First-principles data

crystal & space group & method & computed bandgap energy [eV] \\
\hline
In$_2$AlN$_3$ & Cmc2$_1$, No. 36 & HSEsol & 2.02 \\